Simulation summary

Within GGA-PBEsol, GdFe2B2 (I4/mmm) is found to have a mean atomic volume of 12.1 A^3/atom.
Within r²SCAN, ZrPtPd₂ (Cmcm) is found to have a mean atomic volume of 16.1 A^3/atom.
LaIr₂SnSb (P4/nmm) was studied in r²SCAN, where its mean atomic volume equals 21.7 A^3/atom.
Within r²SCAN, Mg2CdHgTe3Se (P1) is found to have a mean atomic volume of 32.7 A^3/atom.